Computed values

formula & space group & functional & remark & result \\
\hline
trinickel silicide & Pm$\bar{3}$m & r2SCAN + defect scattering theory & not checked against measurements; may not be converged with the cell's size & residual resistivity per at.% excess Si in the dilute limit, with Si_Ni antisite defects 49.4 μΩ-cm \\
niobium disilicide & P6$_{2}$22 & r2SCAN + defect scattering theory & not checked against measurements; this defect holds the excess only above a site fraction of about 3e-04 at 400 °C & ρ$_{0}$ per at.% of excess Si, dilute limit, excess accommodated by off-center Si_Nb antisites 58.8 μΩ-cm \\
ditantalum silicide & I4/mcm & r2SCAN + defect scattering theory & not checked against measurements; this defect holds the excess only above a site fraction of about 5e-21 at 400 °C; spin-orbit coupling would change it & residual resistivity per at.% excess Si in the dilute limit, with Si_Ta antisite defects 32.9 μΩ-cm \\